Computed values

fluorinated In2O3(111) surface of the bixbyite phase at a F coverage of 3.4 nm⁻², reaction In(NH3)* + 3 F* → In vacancy + InF3(NH3)(g) at a top In atom (originally bonded to 3 O and 3 F), A = 1.78 nm² per surface cell
functional: r2SCAN+rVV10
remark: not checked against measurements; a state may be metastable
energy change on desorption of the etch product: 5.95 eV

β-Ga2O3(001) slab in vacuum (6 cation layers, bulk space group C2/m), Miller indices referred to a 12.2 × 3.0 × 5.8 Å cell, 2×1 surface cell, 1 NH3 adsorbed per 37 Å² cell on each surface
functional: r2SCAN+rVV10
remark: not checked against measurements; sensitive to the arrangement of H; the k-mesh can miss a band edge
IP (average of both sides): 6.28 eV
electron affinity referenced to the mean vacuum level of the two surfaces: 3.54 eV
calculated energy gap (counting any surface states): 2.73 eV

CCH2CHC* dissociation to CCHCHC* + H* at the (211) surface of rhodium
functional: harmonic transition-state theory on r2SCAN+rVV10//rev-vdW-DF2
remark: the same calculation in rev-vdW-DF2 missed its lab check on barriers; the slab's lower magnetic state isn't used
log10(kf/s⁻¹) at 200 °C: 8.1
log10(kf/s⁻¹) at 300 °C: 9.0
log10(kf/s⁻¹) at 400 °C: 9.6
log10 of the reverse rate constant in s⁻¹ at 300 °C, per site at unit coverages: 4.2

amorphous SiO2 with 4.1 OH per nm², reaction O-H* + HfI4 → O-HfI3* + HI at a full inhibitor layer of acetic acid (bound by AcOH + OH* → C2H3O2* + H2O; 3.4 per nm²), less one molecule per cell,, 1.45 nm² cell, gas at 10 Pa
functional: transition-state theory on ωB97M-V//r2SCAN+rVV10
remark: not checked against measurements; an unconfirmed saddle; one patch of a glass that a learned potential made; the separated products may be too high; the slab has a lower form; with estimated vibrations
common logarithm of the net per-site reaction rate in s⁻¹ at 150 °C, competition from other reactions ignored: 3.8
common logarithm of the net per-site reaction rate in s⁻¹ at 250 °C, competition from other reactions ignored: 3.9
common logarithm of the net per-site reaction rate in s⁻¹ at 350 °C, competition from other reactions ignored: 3.9

the reaction Ni(CH2CHCH)* → Ni* + CH2CHCH* on Al/Ni-terminated NiAl(110) precovered with 6.4 Al(CH3) per nm², 0.94 nm² cell
functional: optB88-vdW//rev-vdW-DF2
remark: the same calculation in rev-vdW-DF2 missed its lab check on clean surfaces' barriers; the layer rearranges into a higher form than its reference, and a lower one may exist; an adsorbed state may be short-lived; the barrier may be far too high, as the path may not begin at the reactant's lowest pose; the saddle has no imaginary mode on a rigid slab; the barrier may be too low, as DFT didn't follow the whole path
activation energy from the adsorbed reactant: 1.07 eV
reverse activation energy relative to the separately adsorbed products: 1.31 eV

amorphous Si3N4 film surface with NH2 and NH site densities of 4.3 and 4.3 nm⁻², respectively, reaction N-H* + MoCl5 → N-MoCl4* + HCl at a full inhibitor layer of CF3COOH (bound by CF3COOH + NH2* → C2O2F3* + NH3; 3.4 per nm²), slab cell with a surface area of 1.16 nm²
functional: r2SCAN+rVV10
remark: one patch of a glass that a learned potential made; the slab has a lower form
dTS(Mo–N), reacting atoms: 2.07 angstrom
dTS(N–H), reacting atoms: 1.54 angstrom
dTS(Mo–Cl), reacting atoms: 2.91 angstrom
dTS(H–Cl), reacting atoms: 1.41 angstrom

clean bixbyite Y2O3(111) surface, surface Y atom (bonded to 5 O, and to Cl of the adsorbate; 1.1 Å below the adsorbate-free surface's top heavy atom) beside reacted MoO2Cl2 (split into ClMoO2 (on O and Y) and Cl (on Y)), surface coverage 0.52 nm⁻²
functional: PBEsol ΔSCF on r2SCAN+rVV10 geometries
remark: its lab check passed, but had no case like this; other products may be lower; less sure for a transition metal in a compound
XPS chemical shift of Y 3d5/2 from the substrate component: 0.70 eV

hydroxylated monoclinic ZrO2(-111) surface (4.5 bridging OH/nm²), C atom (in C6H6N; bonded to N and 2 C) of the adsorbed product of the step OH* + aniline → NHPh* + H2O, surface coverage 0.75 nm⁻²
functional: PBEsol ΔSCF on r2SCAN+rVV10 geometries
remark: not checked against measurements; the product may have lower forms
C 1s core-level shift relative to C bonded to N and 2 C in gas-phase aniline: -1.38 eV

the aqueous conversion of [Ni(H2O)6]³⁺ (octahedral, doublet) to [Ni(H2O)6]³⁺ (octahedral, quartet)
functional: r2SCAN-D4/SMD//B3LYP-D4 with no outer waters
remark: not checked against measurements
standard Gibbs energy difference (products − reactants) at 25 °C: 39.4 kJ/mol

amorphous oxide with a metal composition of In:Ga:Zn = 3:1:2, O atom (bonded to 2 In and 2 Zn; 3.65 Å from the defect) at an O vacancy (charge +2; the missing O was bonded to 3 In and 1 Ga; nearest metals Ga at 2.2 Å, In at 2.3 Å, In at 2.4 Å, In at 2.5 Å and Zn at 3.2 Å)
functional: LAK on r2SCAN geometries
remark: such values missed their lab check; a learned potential made the glass
¹⁷O quadrupole coupling C_Q (eQV_zz/h): 2.38 MHz

NbI* + H* → Nb* + HI* on the silicon-terminated (10-12) surface of NbSi2
functional: harmonic transition-state theory on rev-vdW-DF2
remark: this method missed its lab check on barriers; the surface itself rearranges
log10 of the reverse rate constant in s⁻¹ at 300 °C, per site at unit coverages: 11.8

4H-silicon carbide in P63mc, H interstitial defect, 4H phase, defects with charge -1, ignoring phonon scattering by free carriers, mean over crystal directions
functional: PBEsol (partly with r2SCAN force constants) + T-matrix and Boltzmann transport
remark: the same calculation in r2SCAN missed its lab check on dopants that give free carriers; the defect's scattering is probably a little low
phonon thermal conductivity at 300 K and a defect density of 1 × 10¹⁷ cm⁻³: 425 W/m·K
κph (T = 300 K, n_def = 1 × 10¹⁸ cm⁻³): 421 W/m·K
300 K lattice thermal conductivity at a defect density of 1E19 cm-3: 390 W/m·K
lattice contribution to the thermal conductivity at 300 K with 1 × 10²⁰ defects per cm³: 274 W/m·K
κL at 300 K with 1 × 10²¹ defects/cm³: 132 W/m·K

bond-cleaving attack of water, assisted by H3PO4, on the Si–N bond of the SiON cluster model Si(NHSiH3)(OSiH3)(OH)-NHSiH3 in the aqueous phase, with 3 extra explicit water molecules and 1 M etchant, via an associative route
functional: LC-ωPBE-D3(BJ)/SMD//B3LYP-D4
remark: this method missed its lab check; the change with temperature is unreliable; ωB97M-V's Si-N barriers are far below those from measured etch rates
common logarithm of the transition-state theory (TST) rate per bond per second in 1 molar etchant at 80 °C: 3.5
common logarithm of the transition-state theory (TST) rate per bond per second in 1 molar etchant at 160 °C: 3.1

an O vacancy near the interface of Al2O3 on GaN(0001), 2.7 Å into the amorphous Al2O3 from interface 1, the Ga face, (0001), of GaN against Al2O3, total charge 0, reaction: the O vacancy + H2 → 2 H on its cations
functional: r2SCAN+rVV10
remark: one path at one site in one model; not checked against measurements
energy of the transition state relative to the final state: 1.76 eV

diamond cubic Si in Fd-3m, Ge on Si's site next to interstitial Cr, charge +1, spin 5/2, about C2v symmetry, nucleus: Cr with 9 Si at 2.47 to 2.76 Å and 1 Ge at 2.78 Å, part of the defect and with the most spin
functional: DD-PBE0 on HSE06 geometries
remark: transition-metal guests' couplings missed their lab check; the orbital term is left out, and may be large
A_iso(⁵³Cr): 15.4 MHz
anisotropic hyperfine constant b of ⁵³Cr (A∥ = a + 2b): -0.07 MHz

amorphous oxide with a metal composition of In:Ga:Zn = 1:1:4, Zn atom (bonded to 4 O; to 5 O without the defect; 3.92 Å from the defect) at interstitial H (charge +1; as a hydroxyl; nearest metals Zn at 2.5 Å, Zn at 2.5 Å, In at 2.6 Å, Zn at 2.7 Å and In at 2.7 Å)
functional: HSE06 on r2SCAN geometries
remark: such values missed their lab check; a learned potential made the glass; includes a lasting rearrangement of the glass
nuclear quadrupole coupling constant C_Q of ⁶⁷Zn: 25.8 MHz

reaction 2 MoOCl4(g) + 7 SiH2I2(g) → MoSi2(s) + MoO2Cl2(g) + 3/2 SiCl4(g) + 7/2 SiI4(g) + 7 H2(g)
functional: CCSD(T) with measured sublimation enthalpies and rev-vdW-DF2's formation energy of the solid
change in enthalpy on reaction, ΔH, at 298 K: -7.69 eV

bare C54-phase TiSi2(001), reaction Mo(NtBu)2(NMe2)2 → Mo(NtBu)(NMe2)2* + NtBu* (Mo(NtBu)2(NMe2)2 = bis(tert-butylimido)bis(dimethylamido)molybdenum), slab cell with a surface area of 1.57 nm²
functional: r2SCAN+rVV10
remark: this method missed its lab check on barriers; a lower path may exist; other bonds change too; the slab has a lower form
apparent activation energy relative to the separated reactants: -3.44 eV

hydrogenated amorphous silicon carbonitride (SiCN:H) with 39% H (modelled as Si36N22C28H54), one NH3 molecule, at one cell's lowest site, centred 2.35 Å from the nearest atom of the undisturbed glass, closest contact N to H 2.24 Å
functional: r2SCAN on r2SCAN+rVV10 geometries
remark: not checked against measurements; the glass is a bond-switching model
solution energy E_sol (gas-phase reference, negative = bound): -0.26 eV

amorphous oxide with a metal composition of In:Ga:Zn = 2:1:1, In atom (neighbours O at 2.06, 2.09, 2.15, 2.22 and 2.57 Å; nearest metal Ga at 3.23 Å; 4.42 Å from the defect) at an O vacancy (charge +1; the missing O was bonded to 3 In and 1 Zn; nearest metals In at 2.0 Å, Zn at 2.1 Å, In at 2.3 Å, In at 2.3 Å and In at 3.7 Å)
functional: HSE06 on r2SCAN geometries
remark: not checked against measurements; a learned potential made the glass; it may ionize in a larger cell; this method's Ga and In couplings were 30 to 70% too small in two measured radicals; the isotropic part lacks core polarization; this form is never the stable one in HSE06
¹¹⁵In Fermi contact hyperfine coupling: 352 MHz
A_min(¹¹⁵In) (hyperfine principal value of smallest magnitude): 346 MHz
¹¹⁵In hyperfine coupling tensor principal component (intermediate in magnitude): 346 MHz
principal hyperfine parameter Aii of ¹¹⁵In (largest in magnitude): 365 MHz

gas-phase dissociation GeH3(SMe) → GeH2(SMe) + H
functional: PBE0-D3(BJ)//ωB97X-D3(BJ)
remark: not checked against measurements
energy required to break the bond at T = 0 K: 3.27 eV

amorphous In-Ga oxide (In:Ga = 1:2), In atom (bonded to 5 O; 3.79 Å from the defect) at interstitial H (charge +1; as a hydroxyl; nearest metals Ga at 2.4 Å, In at 2.5 Å, Ga at 2.6 Å, In at 2.7 Å and Ga at 2.8 Å)
functional: LAK on r2SCAN geometries
remark: such values missed their lab check, which had only other elements; a learned potential made the glass
¹¹⁵In NQCC (C_Q): -273 MHz

amorphous oxide with a metal composition of In:Ga:Zn = 3:1:1, O atom (bonded to 3 In; 3.35 Å from the defect) at interstitial H (charge -1; as H on metal; nearest metals In at 2.0 Å, In at 2.0 Å, In at 2.8 Å, In at 2.9 Å and In at 3.0 Å)
functional: DFT-r2SCAN
remark: not checked against measurements; a learned potential made the glass; usually not the lowest form at this charge; includes a lasting rearrangement of the glass; without the cell's charged background, about 0.2 eV higher per unit of positive charge; with the core hole its sign may differ
O 1s binding energy shift in the initial-state approximation, relative to the O mean in the pristine film: -0.84 eV
defect-induced initial-state shift in the O 1s binding energy of the same atom: -0.02 eV

BaTiO3(001) thin-film capacitor (polar tetragonal P4mm phase) with TiC(001) electrodes at zero bias (short circuit), 16 cation planes thick, ending in TiO2 below and BaO above, rock-salt TiC strained to fit the film, abrupt single-domain model, polarized toward the top interface, at the interface that the polarization points away from
functional: r2SCAN+rVV10
remark: not checked against measurements; the electrode is strained by up to 8.2%
interlayer spacing between the last cation layer of the film and the first electrode layer: 2.25 angstrom
Δz_buckling (first electrode layer): 0.20 angstrom
total Bader charge in the interface-side half of the electrode slab: 1.29 e/nm²
average Bader charge per O atom in the film's outermost O layer: -1.27 e
maximum height of the film's O atoms above its outermost cation plane: 0.15 angstrom